{"formula": "TaNbWCo9", "sg": "Amm2, no. 38", "xc": "DFT (PBEsol)", "density of states within about 0.4 eV of the Fermi level [states/eV per atom]": 0.943}